Simulation summary

compound; case; theory; remark; result
oxygen-vacancy–fluorine complex near the amorphous SiO2/amorphous InGaZnO4 interface (model no. 2); 3.2 Å from interface 1 on the amorphous InGaZnO4 side; HISS; "one site in one model; a nearby site is lower; a lower state of another sort isn't counted; a lower structure may be missing; includes a wider rearrangement of the stack; not checked against measurements"; "binding energy with respect to atomic F (positive = exothermic binding) at EF = EV of amorphous InGaZnO4 4.00 eV; F binding energy with EF at midgap of a-InGaZnO4 (free-atom reference, positive = bound) 5.77 eV"
SiO2 on Si(001) (model 3); Si dangling bond (backed by three Si, a model of the Pb1 centre) with added F near the interface, 1.1 Å into the Si from interface 1; HISS; "one site in one model; the site was built around H, so may be tight; a lower structure may be missing; not checked against measurements"; "detachment energy of fluorine as a free atom, with the charge state staying at 0 5.45 eV; BE relative to gas-phase atomic F (EF − EV = 0 in Si, positive = favorable binding) 5.23 eV; dissociation energy to release a free F atom with the Fermi level at midgap of Si (positive if bound) 5.45 eV; binding energy relative to an isolated F atom with the Fermi level at the Si conduction band minimum (positive = bound) 5.45 eV"
oxygen-vacancy–fluorine complex near the interface of an amorphous Al2O3 film on amorphous InGaZnO4; 1.2 Å from interface 1 on the amorphous Al2O3 side; hybrid DFT (HSE06); "one site in one model; includes a wider rearrangement of the stack; a lower structure may be missing; not checked against measurements"; "binding energy with respect to atomic F (positive = exothermic binding) at EF = EV of amorphous InGaZnO4 1.95 eV; F binding energy with EF at midgap of a-InGaZnO4 (free-atom reference, positive = bound) 3.26 eV; dissociation energy for release of a free F atom, EF = E_CBM of a-InGaZnO4 4.58 eV"